{"formula": "CuAu-ordered AlGaAs2", "sg": "P-4m2", "case": "neutral missing As atom (v_As), 32-atom cell", "xc": "DFT (PBE)", "average displacement of first-nearest-neighbor atoms away from the defect site [Å]": -0.208, "largest host-atom relaxation distance [Å]": 0.383}
{"formula": "chalcopyrite-type CuPN2", "case": "(110) surface plane, 4.6 Å film", "xc": "PBE+D4", "ionization potential (IP) [eV]": 5.51}
{"formula": "PbPTe3", "sg": "R-3", "case": "two-dimensional crystal, 1 layer", "xc": "r2SCAN+rVV10", "electron affinity [eV]": 4.02}
{"formula": "FeNi6", "sg": "C2/m", "case": "(100) surface, 4.1 Å film", "xc": "DFT (PBEsol)", "N(E) within ~0.2 eV of E_F [states/eV per atom]": 1.540, "spin polarisation near the Fermi level [%]": -77.16, "largest local spin magnetic moment μ_spin [Bohr magnetons]": 2.766}
{"formula": "Sn4GeSeTe4", "sg": "R3m", "case": "(11-20) surface plane, 8.7 Å film", "xc": "r2SCAN meta-GGA", "electron affinity [eV]": 3.95}
{"formula": "anatase-type zirconium(IV) oxide", "sg": "I4_1/amd", "case": "(110) surface plane, 4.2 Å film", "measured": "ZrO2 (monoclinic, P21/c): mean surface energy 3.4 J/m² (surface enthalpy, anhydrous surface, averaged over facets, calorimetry on nanoparticles)", "xc": "DFT (PBEsol)", "surface energy per unit area [J/m²]": 1.81}
{"formula": "zinc-blende SiGe", "sg": "F-43m", "xc": "DFT (PBE)", "lattice parameter a [Å]": 5.597, "density [g cm⁻³]": 3.816, "nearest-neighbor distance averaged over all atoms [Å]": 2.424, "average distance from Si to its 4 nearest neighbors [Å]": 2.424}
{"formula": "Nb2CN", "sg": "P-6m2", "case": "(11-20) surface, 4.5 Å film", "xc": "DFT (PBEsol)", "E_vac − E_F [eV]": 3.98}
{"formula": "SiSn", "sg": "P6_3/mmc", "case": "(11-20) surface plane, 5.7 Å film", "xc": "DFT (PBEsol)", "N(E) within ~0.2 eV of E_F [states/eV per atom]": 0.554}
{"formula": "GaAlPSb", "sg": "R3m", "xc": "PET-OMAD-S (machine-learned potential)", "formation energy per atom [eV/atom]": -0.26}
{"formula": "SnGeO4", "sg": "Pmn21", "case": "neutral O vacancy (next to 3 Sn), 24-atom cell", "xc": "HSE06@PBE", "calculated maximum gap around the Fermi energy [eV]": 1.271, "calculated E_gap (HOMO-LUMO) [eV]": 1.271}
{"formula": "Au4Ti", "sg": "I4/m", "case": "(110) surface plane, 13.6 Å film", "xc": "DFT (PBE)", "E_vac − E_F [eV]": 5.00}